First-principles data

compound; symmetry; case; functional; result; lab value
ordered Sn0.25Ge0.125Si0.625; Pm, monoclinic; -; SevenNet-l3i5 (machine-learned potential); lowest optical-branch frequency at the BZ center (negative for an imaginary mode) 63.80 cm-1; -
ordered Ge0.125Si0.875; Amm2, orthorhombic; uniaxial strain ∥ [001]: +1%; GFN1-xTB (tight binding); lowest optical-branch frequency at the BZ center (negative for an imaginary mode) 77.24 cm-1; -
ScRuPd; Imma; -; MACE-MPA-0 (machine-learned potential); lowest optical-branch frequency at the BZ center (negative for an imaginary mode) -42.79 cm-1; -
NaLi2Bi3S6; C2/m; +3% biaxial strain in the (010) plane, other dimensions held; GGA-PBE; "lowest optical-branch frequency at the BZ center (negative for an imaginary mode) -106.3 cm-1; mean electronic dielectric constant ε_∞ 8.784; directionally averaged long-wavelength refractive index 2.964"; -
cubic calcium titanate; -; -; AM05; lowest optical-branch frequency at the BZ center (negative for an imaginary mode) -144.6 cm-1; -
MnP-type IrSi; Pnma; -; MACE-MPA-0 (machine-learned potential); lowest optical-branch frequency at the BZ center (negative for an imaginary mode) 60.19 cm-1; -
YSn3 intermetallic; Fm-3m, cubic; under an applied pressure of 1 GPa; PET-OMat-S (machine-learned potential); lowest optical-branch frequency at the BZ center (negative for an imaginary mode) 68.85 cm-1; -
CsCl-type LaZn; Pm-3m, cubic; -3% equibiaxial strain in (111), other strain components zero; DFT-LDA; lowest optical-branch frequency at the BZ center (negative for an imaginary mode) 120.7 cm-1; -
titanium niobium nitride (Ti5NbN6); P-3m1, trigonal; -; SevenNet-0 (machine-learned potential); lowest optical-branch frequency at the BZ center (negative for an imaginary mode) 92.69 cm-1; -
AlBNP; P3m1, trigonal; -; GGA-PBEsol; lowest optical-branch frequency at the BZ center (negative for an imaginary mode) 178.1 cm-1; -
Ti2CoCu; Pm; -; PET-OMat-S (machine-learned potential); lowest optical-branch frequency at the BZ center (negative for an imaginary mode) 107.6 cm-1; -
ordered Hf0.5Zr0.5N; P-6m2, hexagonal; -; PET-MAD-S 1.6 (machine-learned potential); lowest optical-branch frequency at the BZ center (negative for an imaginary mode) 154.0 cm-1; -
CdI2-type hafnium diselenide; -; biaxially strained by -3% in the (0001) plane; PET-MAD-S 1.6+D3(BJ) (machine-learned potential); lowest optical-branch frequency at the BZ center (negative for an imaginary mode) 110.6 cm-1; -
CuI; P4/nmm; -; DFT-LDA; lowest optical-branch frequency at the BZ center (negative for an imaginary mode) 14.65 cm-1; -
In5B2P4As3; R3m; -; PET-OMat-S (machine-learned potential); lowest optical-branch frequency at the BZ center (negative for an imaginary mode) 28.13 cm-1; -
ilmenite lithium niobate; -; biaxially strained by +2.4% in the (0001) plane; PET-OMat-S (machine-learned potential); lowest optical-branch frequency at the BZ center (negative for an imaginary mode) 112.3 cm-1; -
2H-silver; -; biaxially strained by +3% in the (0001) plane; GFN1-xTB (tight binding); lowest optical-branch frequency at the BZ center (negative for an imaginary mode) 78.06 cm-1; -
Al3P2As; P3m1, trigonal; -; GGA-PBEsol; lowest optical-branch frequency at the BZ center (negative for an imaginary mode) 75.04 cm-1; -
Pt2NiCu intermetallic; P-6m2, hexagonal; -; SevenNet-0 (machine-learned potential); lowest optical-branch frequency at the BZ center (negative for an imaginary mode) 47.81 cm-1; -
argutite (germania); -; biaxially strained by -1% in the (001) plane; GGA-PBE; lowest optical-branch frequency at the BZ center (negative for an imaginary mode) 148.9 cm-1; -
CoNiAl2 intermetallic; P4/mmm, tetragonal; -; GGA-PBEsol; lowest optical-branch frequency at the BZ center (negative for an imaginary mode) 186.8 cm-1; -
ordered Zr0.5Ti0.5O2; C2/m, monoclinic; +1.5% equibiaxial strain in (010), other strain components zero; PET-OMat-S (machine-learned potential); lowest optical-branch frequency at the BZ center (negative for an imaginary mode) 93.79 cm-1; -
boron subphosphide (B6P); R-3m, rhombohedral; uniaxial strain ∥ [0001]: -0.5%; GGA-PBE; "lowest optical-branch frequency at the BZ center (negative for an imaginary mode) 328.6 cm-1; mean electronic dielectric constant ε_∞ 7.542; directionally averaged long-wavelength refractive index 2.746; Δn (n_e − n_o) -0.005"; unstrained B6P (R-3m): refractive index 2.8 (at 589 nm, in the basal plane, 300 K)
indium oxyfluoride (InOF); Fddd, orthorhombic; +4.5% shear deformation between [100] and [010]; GGA-PBEsol; lowest optical-branch frequency at the BZ center (negative for an imaginary mode) -43.36 cm-1; -
lanthanum bismuth iron oxide (LaBi2FeO6); R3, rhombohedral; -; PET-OMat-S (machine-learned potential); lowest optical-branch frequency at the BZ center (negative for an imaginary mode) 75.45 cm-1; -
CoAuZn3; P3m1; -; MACE-MPA-0 (machine-learned potential); lowest optical-branch frequency at the BZ center (negative for an imaginary mode) 68.73 cm-1; -
ThSbS; P4/nmm; on the lattice of ThSbSe; r2SCAN meta-GGA; lowest optical-branch frequency at the BZ center (negative for an imaginary mode) 51.69 cm-1; -
nickel germanide (Ni2Ge3); P-3m1, trigonal; -; GGA-PBE; lowest optical-branch frequency at the BZ center (negative for an imaginary mode) 77.10 cm-1; -
anatase TiO2; I41/amd; +1% uniaxial strain along [001]; GFN1-xTB (tight binding); lowest optical-branch frequency at the BZ center (negative for an imaginary mode) -93.92 cm-1; -
LiMgAgSn; F-43m; -; PET-MAD-S 1.6 (machine-learned potential); lowest optical-branch frequency at the BZ center (negative for an imaginary mode) 114.3 cm-1; -
ordered Rb0.5K0.5LaSe2; C2/m, monoclinic; -; PET-OMat-S+D3(BJ) (machine-learned potential); lowest optical-branch frequency at the BZ center (negative for an imaginary mode) 65.85 cm-1; -
InAl2BP4; P3m1, trigonal; uniaxial strain ∥ [0001]: +1.5%; GFN1-xTB (tight binding); lowest optical-branch frequency at the BZ center (negative for an imaginary mode) 44.28 cm-1; -